First-principles data

| Compound | Space group | Functional | Surface energy [J m⁻²] |
|---|---|---|---|
| (11-22)-oriented Sc5Sn3 surface | P63/mcm | r2SCAN meta-GGA | 1.2 |
| (105)-oriented Te5O4F22 surface | I41/a | r²SCAN+rVV10 | 0.1 |